DFT results

| formula | case | functional | remark | result |
|---|---|---|---|---|
| gas-phase dissociation AlMeI2 → AlI2 + CH3 | - | CCSD(T)//ωB97X-D3(BJ) | not checked against measurements | bond cleavage energy at 0 K 3.41 eV |
| the gas-phase dissociation AlHFCl → AlHF + Cl | - | r²SCAN-D4//ωB97X-D3(BJ) | not checked against measurements | bond cleavage energy at 0 K 5.01 eV |
| amorphous In-Ga-Zn-O (In:Ga:Zn = 1:1:4) | Zn atom (bonded to 4 O; 3.45 Å from the defect) at an O vacancy (charge 0; the missing O was bonded to 1 In, 1 Ga and 1 Zn; nearest metals In at 1.1 Å, Zn at 1.8 Å, Ga at 2.9 Å, Zn at 3.1 Å and Zn at 3.3 Å) | LAK on r²SCAN geometries | such values missed their lab check; a learned potential made the glass | ⁶⁷Zn C_Q 26.7 MHz |
| amorphous-phase In₂O₃ | In atom (bonded to 5 O; 3.76 Å from the defect) at an O vacancy holding two H (charge +2; as one H on metal and a hydroxyl; the missing O was bonded to 4 In; nearest metals In at 2.1 Å, In at 2.5 Å, In at 2.8 Å, In at 2.9 Å and In at 3.5 Å) | r²SCAN | such values missed their lab check, which had only other elements; a learned potential made the glass | ¹¹⁵In NMR quadrupolar coupling parameter C_Q 191 MHz; EFG asymmetry parameter η 0.68 |
| amorphous phase of InGaZnO₄ (270 K/ps quench) | In atom (bonded to 5 O; to 6 O without the defect; 2.82 Å from the defect) at an O vacancy (charge +2; the missing O was bonded to 2 In and 1 Ga; nearest metals Ga at 2.1 Å, In at 2.4 Å, In at 2.8 Å, Ga at 3.5 Å and In at 3.8 Å) | LAK on r²SCAN geometries | such values missed their lab check, which had only other elements; a learned potential made the glass; includes a lasting rearrangement of the glass | ¹¹⁵In NMR quadrupolar coupling parameter C_Q -177 MHz |
| vapor-phase ligand metathesis of RhCl(CO)₂ with SiH₂I₂ giving RhI(CO)₂ and SiH₂ClI | - | r²SCAN-D4//ωB97X-D3(BJ) | not checked against measurements; the saddle lies below the separated products | ΔH‡(298 K) relative to separated reactants on the singlet surface -60.1 kJ mol⁻¹ |
| α-quartz SiO₂(0001) with 9.7 geminal OH groups per nm² | etch step (*O)2SiF2 + HCOOH(g) → (*O)SiF2(OCHO) + *OH (HCOOH breaking the Si-O back bond), 1.44 nm² cell | transition-state theory on RPBE//r²SCAN+rVV10 | r2SCAN+rVV10 missed its lab check on barriers | log10 of the reaction rate per free site (s⁻¹) from the gas at 1 Torr and 25 °C -35.1; log10 of the reaction rate per free site (s⁻¹) from the gas at 1 Torr and 250 °C -20.3; log10 of the reaction rate per free site (s⁻¹) from the gas at 1 Torr and 600 °C -12.3; log10 of the rate constant (s⁻¹) from the adsorbed state at 25 °C -25.5; log10 of the rate constant (s⁻¹) from the adsorbed state at 250 °C -9.7 |
| C54-titanium disilicide | diffusion of interstitial nitrogen, path: the lowest for long-range travel along one line | r²SCAN | a rival form or path lies close; not checked against measurements | lowest principal value of the migration dipole tensor, P_saddle − ⟨P_ground⟩ with the ground state averaged over its orientations (positive when it dilates the lattice) -7.0 eV; intermediate principal component of the activation elastic dipole, saddle point minus orientation-averaged ground state (positive if it expands the crystal) -0.9 eV; largest principal value of the saddle-point elastic dipole tensor relative to the orientationally averaged ground-state dipole tensor (positive for lattice expansion) 5.5 eV |